Simulation summary

compound	symmetry	method	spectral reflectance R(λ) at 450 nm [%]	spectral reflectance R(λ) at 550 nm [%]	spectral reflectance R(λ) at 633 nm [%]	spectral reflectance R(λ) at 650 nm [%]
VRu2Ir	No. 1	r2SCAN	69	67	65	65
ordered Mg0.5Zn0.5Au	No. 123	r2SCAN	83	81	75	75
Pd5AuSb	No. 123	r2SCAN	55	54	61	62
NiRuP	P4/nmm	r2SCAN	46	54	56	57
Sc6AuGa5	No. 65	r2SCAN	51	55	55	55
La5PTe4	No. 139	r²SCAN+rVV10	21	19	15	14
Y3Te2Se2	No. 12	r²SCAN+rVV10	29	24	18	17
RuZnGe4	No. 140	r2SCAN	57	56	58	59
Rh5Pd	Cmmm	r2SCAN	78	81	83	83
CaRhGa	No. 129	r2SCAN	43	53	55	55
AgNiS2	No. 166	r2SCAN	43	38	34	32
DyMn2	Fd-3m	r2SCAN	49	49	53	55
IrAg2Zn5	No. 139	r2SCAN	47	57	65	65
ZrNbSnC	No. 164	r2SCAN	47	46	49	49
Ni6ZnAl	No. 187	r2SCAN	60	66	68	68
LaRhPtGe2	No. 129	r2SCAN	48	47	51	51